DFT results

According to DD-r²SCAN + one-dimensional multiphonon theory with HSE06 coupling, Si on N's site in wurtzite AlN (space group P63mc) (net spin 1 μB at charge +4 and 2 μB at charge +3) (remark: it has rearranged away from the named sites; one charge is never the lowest (negative U); an unsure charge correction; one vibration describes it poorly; from an extrapolated curve; the repulsion is overstated; such values missed their lab check badly, and real capture can be far faster) has a direct multiphonon capture cross-section at 300 K (hole capture at charge +3) of 2.8e-22 cm².